{"formula": "MgLaMn2Al", "sg": "#22", "xc": "HSE12s", "remark": "doubtful: this method may have relaxed the cell to another structure than the given one", "magnetization M [μ_B/atom]": 1.81}
{"formula": "SrBi2O4", "sg": "#12", "case": "+2% axial strain in the [001] direction", "xc": "r2SCAN+rVV10", "E_strain [meV/atom]": 0.576, "axial stress under uniaxial loading (tensile positive) [GPa]": 0.495}
{"formula": "Al5As4Sb", "sg": "#119", "case": "+1% strain along the [001] axis, no transverse cell relaxation", "xc": "DD-RSH-CAM", "calculated Eg^dir [eV]": 1.921}
{"formula": "KRb3Br2Cl2F4", "sg": "#38", "xc": "r2SCAN meta-GGA", "theoretical density [g/cm3]": 3.318, "mean nearest-neighbor separation [Å]": 2.474, "a [Å]": 5.591, "unit-cell parameter b [Å]": 5.612, "c lattice constant [Å]": 19.21, "average Cl nearest-neighbor distance [Å]": 2.236}
{"formula": "GeSi3", "sg": "#10", "xc": "HSE06 hybrid DFT", "atomic volume [Å³ per atom]": 20.7}
{"formula": "ZnCd4S2Te3", "sg": "#160", "xc": "Stillinger-Weber (force field)", "atomic volume [Å³ per atom]": 29.0}
{"formula": "Pb2SSe", "sg": "#141", "case": "external pressure of 2 GPa", "xc": "GGA-PBEsol", "atomic volume [Å³ per atom]": 26.2}
{"formula": "Na2PtF6 (sodium hexafluoroplatinate(IV))", "sg": "#225", "xc": "vdW-DF2", "remark": "without LO-TO splitting", "highest optical phonon frequency at Γ [cm⁻¹]": 558}
{"formula": "Zn4SSe2Te", "sg": "R3m", "xc": "r2SCAN meta-GGA", "a [Å]": 4.041, "c lattice constant [Å]": 39.58, "theoretical density [g/cm3]": 5.154, "mean nearest-neighbor separation [Å]": 2.432}
{"formula": "V2SiMoC4", "sg": "P3m1", "case": "-1.5% biaxial strain in the (0001) plane, other dimensions held", "xc": "r2SCAN meta-GGA", "mean nearest-neighbor separation [Å]": 1.898, "shortest center-to-vertex distance in the V coordination polyhedron [Å]": 1.872, "distance from vanadium to the furthest atom in its first coordination sphere [Å]": 2.010}
{"formula": "Pb3Hg2ZnS6", "sg": "#156", "xc": "r2SCAN+SOC", "remark": "doubtful", "CBM effective mass [m_0]": 0.20}
{"formula": "Hf2N2O", "sg": "#12", "xc": "SevenNet-l3i5 (machine-learned potential)", "formation enthalpy [eV per atom]": -2.22}